Mg4Sc5Ni [#123], +1% [001] uniaxial strain by HSE06 => DOS within ~0.2 eV of E_F 0.574 states/eV per atom, energy relative to the unstrained structure 0.311 meV atom⁻¹, uniaxial stress σ (positive in tension) 0.434 GPa
Cs2KCoC6N6 [#225] by r²SCAN (remark: doubtful) => hole effective mass m_h* harmonically averaged over directions 6.697 m₀
BaCoNi3O8 [#166], with the lattice vectors of CaCoNi3O8 by PBEsol => incompressibility 166 GPa
W3Co2Al3 [#189], +2.4% isotropic strain within the (11-20) plane by PBEsol => mean atomic volume 14.4 Å³/atom
PdGa2F5 [#123] by SevenNet-l3i5 (machine-learned potential) => minimum optical phonon frequency ω_min at the Γ point (imaginary modes negative) -158.5 1/cm
ZrPd2NiSi4 [#6] by TPSS => DOS within ~0.2 eV of E_F 0.369 states/eV per atom
ScCuPb [#186] by PBEsol => minimum optical phonon frequency ω_min at the Γ point (imaginary modes negative) 74.39 1/cm
ZnIn2GeO6 [#164] by rev-vdW-DF2 (remark: without LO-TO splitting) => highest Γ-point phonon frequency 641 1/cm